Relaxed structures from a DFT study of the reaction AlMe3 → AlMe2* + Me* (dissociative adsorption) on bare Pt(111)

They can include metastable forms and reference structures, such as a clean host or a free molecule. Learned potentials proposed many of the starting structures, and made any amorphous part.

A slab (AlC3H9Pt64), relaxed in r2SCAN+rVV10 with the first 32 atoms held:
77
Lattice="11.1024 0 0 -5.5512 9.615 0 0 0 25" pbc="T T F"
Pt 0 1.603 6
Pt 2.776 1.603 6
Pt 5.551 1.603 6
Pt 8.327 1.603 6
Pt -1.388 4.006 6
Pt 1.388 4.006 6
Pt 4.163 4.006 6
Pt 6.939 4.006 6
Pt -2.776 6.41 6
Pt 0 6.41 6
Pt 2.776 6.41 6
Pt 5.551 6.41 6
Pt -4.163 8.814 6
Pt -1.388 8.814 6
Pt 1.388 8.814 6
Pt 4.163 8.814 6
Pt 1.388 0.801 8.266
Pt 4.163 0.801 8.266
Pt 6.939 0.801 8.266
Pt 9.715 0.801 8.266
Pt 0 3.205 8.266
Pt 2.776 3.205 8.266
Pt 5.551 3.205 8.266
Pt 8.327 3.205 8.266
Pt -1.388 5.609 8.266
Pt 1.388 5.609 8.266
Pt 4.163 5.609 8.266
Pt 6.939 5.609 8.266
Pt -2.776 8.012 8.266
Pt 0 8.012 8.266
Pt 2.776 8.012 8.266
Pt 5.551 8.012 8.266
Pt 5.564 0.013 10.502
Pt 8.331 0.002 10.487
Pt -1.388 2.409 10.498
Pt 1.399 2.41 10.501
Pt 4.181 2.415 10.499
Pt 0.004 4.817 10.493
Pt 2.795 4.816 10.499
Pt -1.387 7.211 10.497
Pt 1.406 7.216 10.503
Pt -5.546 9.612 10.498
Pt -2.765 9.612 10.493
Pt 6.933 2.448 10.551
Pt 8.309 4.805 10.556
Pt 4.199 7.184 10.55
Pt 6.929 7.196 10.556
Pt 5.59 4.83 10.652
Pt 0.015 1.61 12.777
Pt 2.785 1.594 12.784
Pt 5.557 1.586 12.797
Pt 8.344 1.583 12.763
Pt -1.332 4.023 12.764
Pt 1.386 4.016 12.783
Pt 4.09 3.963 12.788
Pt -2.715 6.443 12.794
Pt 0.024 6.428 12.791
Pt 2.767 6.421 12.796
Pt -1.36 8.823 12.791
Pt 1.402 8.821 12.794
Pt 4.157 8.837 12.761
Pt -4.119 8.853 12.765
Pt 7.024 3.986 13.086
Pt 5.579 6.492 13.083
Al 5.243 4.634 14.736
H 8.636 3.491 15.096
C 7.576 3.758 15.103
C 5.658 7.086 15.101
H 6.006 8.121 15.096
H 7.034 2.946 15.593
H 4.672 7.068 15.572
H 7.508 4.682 15.689
H 6.386 6.535 15.708
C 4.674 4.306 16.56
H 4.546 3.231 16.711
H 3.701 4.775 16.727
H 5.367 4.678 17.317

A slab (AlC3H9Pt64), relaxed in r2SCAN+rVV10 with the first 32 atoms held:
77
Lattice="11.1024 0 0 -5.5512 9.615 0 0 0 25" pbc="T T F"
Pt 0 1.603 6
Pt 2.776 1.603 6
Pt 5.551 1.603 6
Pt 8.327 1.603 6
Pt -1.388 4.006 6
Pt 1.388 4.006 6
Pt 4.163 4.006 6
Pt 6.939 4.006 6
Pt -2.776 6.41 6
Pt 0 6.41 6
Pt 2.776 6.41 6
Pt 5.551 6.41 6
Pt -4.163 8.814 6
Pt -1.388 8.814 6
Pt 1.388 8.814 6
Pt 4.163 8.814 6
Pt 1.388 0.801 8.266
Pt 4.163 0.801 8.266
Pt 6.939 0.801 8.266
Pt 9.715 0.801 8.266
Pt 0 3.205 8.266
Pt 2.776 3.205 8.266
Pt 5.551 3.205 8.266
Pt 8.327 3.205 8.266
Pt -1.388 5.609 8.266
Pt 1.388 5.609 8.266
Pt 4.163 5.609 8.266
Pt 6.939 5.609 8.266
Pt -2.776 8.012 8.266
Pt 0 8.012 8.266
Pt 2.776 8.012 8.266
Pt 5.551 8.012 8.266
Pt 5.543 0.002 10.492
Pt 1.38 2.398 10.502
Pt 4.156 2.408 10.499
Pt 6.92 2.438 10.541
Pt 9.703 2.403 10.504
Pt -0.019 4.801 10.502
Pt 2.777 4.797 10.499
Pt -1.403 7.201 10.484
Pt 1.385 7.204 10.491
Pt 4.184 7.177 10.54
Pt -2.79 9.599 10.502
Pt 2.768 9.61 10.487
Pt 5.546 9.604 10.504
Pt 5.573 4.819 10.646
Pt 8.292 4.793 10.574
Pt 6.91 7.186 10.575
Pt -0.017 1.59 12.788
Pt 2.747 1.584 12.787
Pt 5.505 1.554 12.765
Pt 8.317 1.567 12.762
Pt -1.385 3.984 12.798
Pt 1.361 3.986 12.786
Pt 4.107 3.97 12.795
Pt -2.715 6.441 12.8
Pt -0.012 6.402 12.779
Pt 2.713 6.392 12.762
Pt -4.178 8.823 12.8
Pt -1.399 8.804 12.779
Pt 1.368 8.8 12.784
Pt 4.131 8.821 12.76
Pt 6.909 3.91 13.094
Pt 5.454 6.428 13.091
Al 7.228 5.78 14.75
H 6.587 2.269 15.104
C 6.854 3.328 15.114
C 4.915 6.663 15.111
H 3.849 6.903 15.1
H 7.825 3.418 15.606
H 5.439 7.493 15.589
H 6.072 3.827 15.698
H 5.006 5.75 15.712
C -3.303 6.114 16.571
H -2.307 5.69 16.724
H -3.225 7.192 16.737
H 7.132 5.7 17.329

A slab (AlC3H9Pt64), relaxed in r2SCAN+rVV10 with the first 32 atoms held:
77
Lattice="11.1024 0 0 -5.5512 9.615 0 0 0 25" pbc="T T F"
Pt 0 1.602 6
Pt 2.776 1.602 6
Pt 5.551 1.602 6
Pt 8.327 1.602 6
Pt -1.388 4.006 6
Pt 1.388 4.006 6
Pt 4.163 4.006 6
Pt 6.939 4.006 6
Pt -2.776 6.41 6
Pt 0 6.41 6
Pt 2.776 6.41 6
Pt 5.551 6.41 6
Pt -4.163 8.814 6
Pt -1.388 8.814 6
Pt 1.388 8.814 6
Pt 4.163 8.814 6
Pt 1.388 0.801 8.266
Pt 4.163 0.801 8.266
Pt 6.939 0.801 8.266
Pt 9.715 0.801 8.266
Pt 0 3.205 8.266
Pt 2.776 3.205 8.266
Pt 5.551 3.205 8.266
Pt 8.327 3.205 8.266
Pt -1.388 5.609 8.266
Pt 1.388 5.609 8.266
Pt 4.163 5.609 8.266
Pt 6.939 5.609 8.266
Pt -2.776 8.012 8.266
Pt 0 8.012 8.266
Pt 2.776 8.012 8.266
Pt 5.551 8.012 8.266
Pt 5.564 0.014 10.502
Pt 8.33 0.002 10.486
Pt -1.388 2.409 10.497
Pt 1.399 2.41 10.501
Pt 4.181 2.416 10.499
Pt 6.933 2.448 10.55
Pt 0.004 4.817 10.492
Pt 2.795 4.817 10.499
Pt -1.386 7.212 10.496
Pt 1.406 7.215 10.502
Pt -5.547 9.612 10.497
Pt -2.765 9.613 10.492
Pt 8.309 4.806 10.554
Pt 4.199 7.184 10.55
Pt 6.928 7.197 10.555
Pt 5.59 4.83 10.652
Pt 0.014 1.611 12.776
Pt 2.784 1.595 12.782
Pt 5.557 1.588 12.797
Pt 8.344 1.584 12.761
Pt -1.332 4.023 12.762
Pt 1.386 4.017 12.783
Pt 4.091 3.964 12.788
Pt -2.716 6.445 12.79
Pt 0.023 6.428 12.791
Pt 2.766 6.422 12.797
Pt -1.36 8.824 12.79
Pt 1.402 8.822 12.793
Pt 4.157 8.838 12.762
Pt -4.121 8.853 12.762
Pt 7.023 3.988 13.081
Pt 5.577 6.493 13.083
Al 5.249 4.632 14.737
H 8.644 3.523 15.092
C 7.578 3.764 15.099
C 5.659 7.088 15.101
H 5.949 8.142 15.09
H 7.053 2.937 15.582
H 4.687 7.019 15.593
H 7.487 4.681 15.693
H 6.43 6.572 15.683
C 4.683 4.308 16.561
H 4.58 3.233 16.727
H 3.699 4.757 16.722
H 5.367 4.707 17.313

A slab (AlC3H9Pt64), relaxed in r2SCAN+rVV10 with the first 32 atoms held:
77
Lattice="11.1024 0 0 -5.5512 9.615 0 0 0 25" pbc="T T F"
Pt 0 1.603 6
Pt 2.776 1.603 6
Pt 5.551 1.603 6
Pt 8.327 1.603 6
Pt -1.388 4.006 6
Pt 1.388 4.006 6
Pt 4.163 4.006 6
Pt 6.939 4.006 6
Pt -2.776 6.41 6
Pt 0 6.41 6
Pt 2.776 6.41 6
Pt 5.551 6.41 6
Pt -4.163 8.814 6
Pt -1.388 8.814 6
Pt 1.388 8.814 6
Pt 4.163 8.814 6
Pt 1.388 0.801 8.266
Pt 4.163 0.801 8.266
Pt 6.939 0.801 8.266
Pt 9.715 0.801 8.266
Pt 0 3.205 8.266
Pt 2.776 3.205 8.266
Pt 5.551 3.205 8.266
Pt 8.327 3.205 8.266
Pt -1.388 5.609 8.266
Pt 1.388 5.609 8.266
Pt 4.163 5.609 8.266
Pt 6.939 5.609 8.266
Pt -2.776 8.012 8.266
Pt 0 8.012 8.266
Pt 2.776 8.012 8.266
Pt 5.551 8.012 8.266
Pt 5.553 0.004 10.507
Pt 8.318 0.028 10.548
Pt 11.098 0.003 10.5
Pt 1.386 2.405 10.496
Pt 4.183 2.41 10.511
Pt -0.001 4.802 10.5
Pt 2.785 4.802 10.508
Pt 5.557 4.817 10.55
Pt 8.324 4.804 10.512
Pt -1.391 7.21 10.5
Pt 1.398 7.217 10.498
Pt 4.176 7.202 10.527
Pt 6.92 7.196 10.539
Pt -2.775 9.614 10.5
Pt 6.955 2.398 10.588
Pt 9.682 2.396 10.553
Pt 5.48 1.546 12.832
Pt 0.017 1.619 12.768
Pt 2.758 1.603 12.786
Pt -1.367 4.034 12.79
Pt 1.396 4.009 12.79
Pt 4.161 4.002 12.807
Pt 6.952 4.085 12.833
Pt -2.757 6.427 12.791
Pt 0.007 6.406 12.788
Pt 2.768 6.406 12.784
Pt -4.159 8.824 12.774
Pt -1.395 8.795 12.791
Pt 1.371 8.787 12.79
Pt 4.152 8.806 12.755
Pt 5.543 6.437 12.99
Pt 8.351 1.594 13.084
Al 6.546 2.614 14.676
C 5.495 6.552 15.042
C 8.797 1.338 15.111
H 9.754 0.816 15.156
H 4.588 7.082 15.336
H 5.488 5.539 15.443
H 6.383 7.09 15.373
H 8.056 0.712 15.616
H 8.923 2.293 15.629
C 6.181 2.83 16.568
H 5.186 3.263 16.697
H 6.906 3.493 17.046
H 6.199 1.871 17.09

A slab (AlC3H9Pt64), relaxed in r2SCAN+rVV10 with the first 32 atoms held:
77
Lattice="11.1024 0 0 -5.5512 9.615 0 0 0 25" pbc="T T F"
Pt 0 1.603 6
Pt 2.776 1.603 6
Pt 5.551 1.603 6
Pt 8.327 1.603 6
Pt -1.388 4.006 6
Pt 1.388 4.006 6
Pt 4.163 4.006 6
Pt 6.939 4.006 6
Pt -2.776 6.41 6
Pt 0 6.41 6
Pt 2.776 6.41 6
Pt 5.551 6.41 6
Pt -4.163 8.814 6
Pt -1.388 8.814 6
Pt 1.388 8.814 6
Pt 4.163 8.814 6
Pt 1.388 0.801 8.266
Pt 4.163 0.801 8.266
Pt 6.939 0.801 8.266
Pt 9.715 0.801 8.266
Pt 0 3.205 8.266
Pt 2.776 3.205 8.266
Pt 5.551 3.205 8.266
Pt 8.327 3.205 8.266
Pt -1.388 5.609 8.266
Pt 1.388 5.609 8.266
Pt 4.163 5.609 8.266
Pt 6.939 5.609 8.266
Pt -2.776 8.012 8.266
Pt 0 8.012 8.266
Pt 2.776 8.012 8.266
Pt 5.551 8.012 8.266
Pt 5.554 0.003 10.509
Pt 8.32 0.024 10.548
Pt 11.097 0 10.501
Pt 1.385 2.404 10.497
Pt 4.181 2.408 10.512
Pt -0.002 4.802 10.499
Pt 2.786 4.801 10.509
Pt 5.556 4.815 10.546
Pt 8.323 4.802 10.51
Pt -1.391 7.21 10.499
Pt 1.398 7.216 10.497
Pt 4.176 7.201 10.531
Pt 6.919 7.196 10.537
Pt -2.776 9.613 10.5
Pt 6.956 2.393 10.586
Pt 9.683 2.393 10.552
Pt 5.48 1.545 12.835
Pt 0.013 1.612 12.769
Pt 2.755 1.6 12.787
Pt -1.367 4.029 12.786
Pt 1.394 4.007 12.789
Pt 4.158 4.001 12.808
Pt 6.953 4.078 12.826
Pt -2.76 6.425 12.786
Pt 0.004 6.405 12.787
Pt 2.767 6.402 12.789
Pt -4.158 8.82 12.779
Pt -1.398 8.796 12.791
Pt 1.371 8.783 12.789
Pt 4.152 8.798 12.762
Pt 5.544 6.434 12.991
Pt 8.347 1.589 13.087
Al 6.52 2.634 14.679
C 5.559 6.482 15.047
C 8.79 1.331 15.113
H 9.734 0.786 15.16
H 4.715 5.894 15.407
H 6.503 6.054 15.385
H 5.473 7.519 15.37
H 8.033 0.725 15.618
H 8.937 2.289 15.619
C 6.187 2.853 16.576
H 5.242 3.384 16.713
H 6.108 1.887 17.081
H 6.976 3.431 17.062

A slab (AlC3H9Pt64), relaxed in r2SCAN+rVV10 with the first 32 atoms held:
77
Lattice="11.1024 0 0 -5.5512 9.615 0 0 0 25" pbc="T T F"
Pt 0 1.603 6
Pt 2.776 1.603 6
Pt 5.551 1.603 6
Pt 8.327 1.603 6
Pt -1.388 4.006 6
Pt 1.388 4.006 6
Pt 4.163 4.006 6
Pt 6.939 4.006 6
Pt -2.776 6.41 6
Pt 0 6.41 6
Pt 2.776 6.41 6
Pt 5.551 6.41 6
Pt -4.163 8.814 6
Pt -1.388 8.814 6
Pt 1.388 8.814 6
Pt 4.163 8.814 6
Pt 1.388 0.801 8.266
Pt 4.163 0.801 8.266
Pt 6.939 0.801 8.266
Pt 9.715 0.801 8.266
Pt 0 3.205 8.266
Pt 2.776 3.205 8.266
Pt 5.551 3.205 8.266
Pt 8.327 3.205 8.266
Pt -1.388 5.609 8.266
Pt 1.388 5.609 8.266
Pt 4.163 5.609 8.266
Pt 6.939 5.609 8.266
Pt -2.776 8.012 8.266
Pt 0 8.012 8.266
Pt 2.776 8.012 8.266
Pt 5.551 8.012 8.266
Pt 0.004 0 10.502
Pt 5.547 0 10.502
Pt 8.327 0 10.496
Pt -1.388 2.419 10.512
Pt 1.385 2.408 10.501
Pt 4.167 2.408 10.501
Pt 6.94 2.419 10.512
Pt -2.775 4.812 10.548
Pt 2.776 4.807 10.502
Pt 1.371 7.202 10.526
Pt 4.18 7.202 10.526
Pt -2.775 9.601 10.5
Pt -0.009 4.832 10.553
Pt 5.561 4.831 10.552
Pt -1.382 7.193 10.554
Pt 6.933 7.193 10.554
Pt 0.005 1.591 12.787
Pt 2.776 1.598 12.782
Pt 5.547 1.591 12.788
Pt 8.327 1.59 12.789
Pt 1.398 3.995 12.783
Pt 4.155 3.996 12.784
Pt 2.775 6.413 12.765
Pt -4.162 8.819 12.786
Pt -1.39 8.82 12.787
Pt 1.392 8.823 12.777
Pt 4.159 8.822 12.777
Pt -1.341 3.97 12.852
Pt 6.894 3.97 12.852
Pt -2.776 6.449 12.868
Pt 0.025 6.422 13.009
Pt 5.526 6.421 13.008
Al 8.328 4.754 14.65
C 0.196 6.522 15.058
C 5.354 6.523 15.056
H 4.392 6.973 15.305
H 1.096 7.086 15.306
H 0.272 5.505 15.445
H 6.167 7.143 15.436
H 5.406 5.51 15.456
H -0.684 7.032 15.452
C 8.324 4.768 16.59
H 7.5 4.162 16.973
H -1.843 4.357 16.977
H -2.892 5.784 16.974

A slab (AlC3H9Pt64), relaxed in r2SCAN+rVV10 with the first 32 atoms held:
77
Lattice="11.1024 0 0 -5.5512 9.615 0 0 0 25" pbc="T T F"
Pt 0 1.602 6
Pt 2.776 1.602 6
Pt 5.551 1.602 6
Pt 8.327 1.602 6
Pt -1.388 4.006 6
Pt 1.388 4.006 6
Pt 4.163 4.006 6
Pt 6.939 4.006 6
Pt -2.776 6.41 6
Pt 0 6.41 6
Pt 2.776 6.41 6
Pt 5.551 6.41 6
Pt -4.163 8.814 6
Pt -1.388 8.814 6
Pt 1.388 8.814 6
Pt 4.163 8.814 6
Pt 1.388 0.801 8.266
Pt 4.163 0.801 8.266
Pt 6.939 0.801 8.266
Pt 9.715 0.801 8.266
Pt 0 3.205 8.266
Pt 2.776 3.205 8.266
Pt 5.551 3.205 8.266
Pt 8.327 3.205 8.266
Pt -1.388 5.609 8.266
Pt 1.388 5.609 8.266
Pt 4.163 5.609 8.266
Pt 6.939 5.609 8.266
Pt -2.776 8.012 8.266
Pt 0 8.012 8.266
Pt 2.776 8.012 8.266
Pt 5.551 8.012 8.266
Pt -0.004 0.006 10.503
Pt 5.557 0.009 10.513
Pt 8.331 0.014 10.511
Pt 1.388 2.403 10.503
Pt 4.176 2.408 10.511
Pt 6.94 2.412 10.541
Pt -0.018 4.799 10.531
Pt 2.779 4.806 10.501
Pt 5.566 4.821 10.548
Pt -1.394 7.211 10.5
Pt 1.393 7.215 10.498
Pt 4.183 7.201 10.535
Pt 6.925 7.194 10.538
Pt -2.777 9.611 10.502
Pt -1.398 2.426 10.555
Pt -2.762 4.791 10.555
Pt 0.008 1.598 12.786
Pt 2.767 1.603 12.787
Pt 1.399 4.01 12.777
Pt 4.153 4.009 12.784
Pt -2.769 6.42 12.783
Pt 0.008 6.418 12.777
Pt 2.772 6.414 12.784
Pt -4.156 8.819 12.781
Pt -1.39 8.805 12.788
Pt 1.388 8.803 12.791
Pt 4.162 8.812 12.783
Pt 5.499 1.572 12.85
Pt 8.365 1.575 12.86
Pt 6.937 4.044 12.858
Pt -1.36 4.02 13.012
Pt 5.548 6.421 12.993
Al 6.907 2.376 14.651
C 5.521 6.464 15.048
C -1.198 4.119 15.06
H -0.281 4.65 15.315
H -2.063 4.66 15.447
H 5.155 5.501 15.403
H 6.538 6.647 15.396
H 4.856 7.268 15.364
H -1.163 3.101 15.451
C 6.9 2.417 16.59
H 6.001 1.928 16.973
H 7.772 1.897 16.993
H 6.915 3.446 16.958
